crystal & case & theory & remark & log10 of the forward rate constant in s⁻¹ (200 °C, per site at unit coverages) & log10 of the forward rate constant in s⁻¹ (300 °C, per site at unit coverages) & log10 of the forward rate constant in s⁻¹ (400 °C, per site at unit coverages) \\
\hline
reaction Ru(EtCp)(dmpd)* + H* → Ru(EtCp)* + Hdmpd* on Ru(0001) precovered with 10.1 H per nm² & 1.59 nm² cell, Hdmpd: 2,4-dimethyl-1,3-pentadiene, dmpd: 2,4-dimethylpentadienyl & harmonic transition-state theory on r²SCAN+rVV10//rev-vdW-DF2 & the same calculation in rev-vdW-DF2 missed its lab check on clean surfaces' barriers; the barrier may be too high, as the path starts above the reactants' lowest state; the search may have missed a lower arrangement of the layer; the path may rise further; only an estimate, as no saddle converged; may be too fast, as any rise to the separated fragments isn't counted & -0.8 & 1.7 & 3.5 \\